DFT results

fcc metallic silver(001) surface, 4.1 Å slab
functional: revPBE
density of states within about 0.2 eV of the Fermi level: 0.342 states/eV per atom

CN2Ta3 (P-6m2, hexagonal), neutral hydrogen at an interstitial site, 24-atom supercell, elemental reference states
functional: PET-MAD-S 1.6 (machine-learned potential)
defect formation energy: 0.4 eV

Al3As3Ga3P2Sb (Cm, monoclinic)
functional: vdW-DF-cx
remark: doubtful: it includes the strain energy of another functional's geometry
energy of mixing from Ga6P2As3Sb and Al6P2As3Sb in the Cm structure: -0.234 meV/atom

ordered W0.5Mo0.5SeTe (P3m1, trigonal), chlorine-on-selenium substitution (next to 3 Mo), sublattice concentration 1/8
functional: DFT-PBEsol
remark: doubtful: it includes the strain energy of another functional's geometry
substitution energy: 0.6 eV